| compound | case | method | remark | binding energy offset of the zirconium 3d5/2 photoemission peak from the substrate's own peak [eV] |
|---|---|---|---|---|
| ZrO2(-111) (monoclinic, hydroxylated, bridging OH at 4.5 nm⁻²) | surface Zr atom (bonded to 6 O; 1.8 Å below the adsorbate-free surface's top heavy atom) beside intact adsorbed Ti(NMe2)4, θ = 0.75 nm⁻² | PBEsol ΔSCF on r2SCAN+rVV10 geometries | its lab check passed, but had no case like this; a bond of the surface opens; less sure for a transition metal in a compound | 0.13 |